DFT results

| formula | space group | case | theory | remark | result | lab value |
|---|---|---|---|---|---|---|
| CsCl-type CsAu | Pm-3m | +2.4% uniaxial strain along [001] | LDA | - | lowest optical phonon at the zone centre (negative if imaginary) 66.96 cm⁻¹ | - |
| ZrTi3O8 | P2/m | +3% biaxial strain in the (100) plane | PBE | - | volume 11.5 Å³ per atom | - |
| Mo4SSe7 | P3m1 | - | GFN1-xTB (tight binding) | doubtful: it relaxed to a cell whose proportions differ from the given one's by over 8% | volume 20.0 Å³ per atom | - |
| Cd4Zn4Te7Se | P3m1 | - | RPBE | doubtful: it includes the strain energy of another functional's geometry | energy of formation -0.37 eV per atom | - |
| ZrWN2 | R-3m | - | revPBE | - | energy of formation -0.83 eV per atom | - |
| AlB3N4 | P-43m | +3% uniaxial strain along [111] | PBE | - | volume 7.2 Å³ per atom | - |
| Ru2CoPtAl4 | Cmmm | - | r2SCAN+rVV10 | doubtful: it includes the strain energy of another functional's geometry | energy of formation -0.81 eV per atom | - |
| B2 KCl | - | - | B3PW91 | - | calculated band gap 6.82 eV | KCl (Fm-3m): band gap 8.69 eV (ambient conditions) |
| Ba2TiRuO6 | P4/mmm | 2 GPa | PBE | - | lattice constant a 4.003 Å; lattice constant c 8.083 Å; density 6.660 g/cm³; mean distance to the nearest neighbour 2.164 Å; shortest distance from Ba to its first shell of neighbours 2.831 Å; longest distance from Ba to its first shell of neighbours 2.855 Å | - |
| WMoN2 | Pmm2 | +1.5% uniaxial strain parallel to [100] | PBE | - | density of states within about 0.2 eV of the Fermi level 0.542 states/eV per atom; mean Fermi velocity 5.275 10⁵ m/s; energy relative to the unstrained cell 3.608 meV/atom; uniaxial stress, positive in tension 7.436 GPa | - |
| WMo | Cmme | -1.6% equibiaxial strain in (001) | EAM (force field) | without LO-TO splitting | top optical phonon 271 cm⁻¹ | - |
| PdNi | R-3m | - | optB88-vdW | - | net moment 0.52 μB per atom | - |
| Ga4AlP4As | Imm2 | - | PBEsol | - | volume 20.7 Å³ per atom | - |
| Co5ZnO8 | F-43m | - | PBE+U | - | net moment 0.21 μB per atom | - |
| w-BN | P63mc | - | PW91 | - | elastic Debye temperature 1897 K | Debye temperature 1400 K (wurtzite, 300 K) |
| ZrRuC | P-62m | -2.4% equibiaxial strain in (11-20) | PBE | - | strain normal to the (11-20) plane 2.250 % | - |